Computed values

HfTiZr2O8 in P-1; HSE06; computed band gap: 4.0 eV